Calculated properties

OH-terminated amorphous SiO2 (4.1 OH nm⁻²), (2,4-dimethylpentadienyl)(ethylcyclopentadienyl)ruthenium adsorbed on a full inhibitor layer of butylphosphonic acid (bound by BuPO3H2 + OH* → PC4H10O3* + H2O; 3.4 per nm²), less one molecule per cell,, 1.45 nm² cell | optB88-vdW//r2SCAN+rVV10 (remark: not checked against measurements; one patch of a glass that a learned potential made; the slab has a lower form) | non-dissociative adsorption energy (negative if bound): -1.31 eV